| Crystal | System | Method | Remark | net Mo GPC at 100 °C [atoms/nm²] | net Mo GPC at 200 °C [atoms/nm²] | net Mo GPC at 300 °C [atoms/nm²] | net Mo GPC at 400 °C [atoms/nm²] |
|---|---|---|---|---|---|---|---|
| thermal ALD of molybdenum on Mo(110) with MoO2Br2 as the precursor, followed by NH3 and then H2 | doses: 10 Pa for 2 s then 100 Pa for 10 s then 100 Pa for 10 s, with 5 s purges | a mean-field microkinetic model on r2SCAN+rVV10//rev-vdW-DF2 (worse than guessing on published processes) | this model missed its lab check; saturation is unsure, as dense layers rebuild the surface; no growth of Mo, with solid MoN favoured; that may be false, as this functional puts deposition too far uphill | 0.00 | 0.00 | 0.00 | 0.00 |